DFT results

With DFT (PBE), we obtain for calcite-type iron borate (remark: not the ground state) a net moment of 0.99 μB per atom.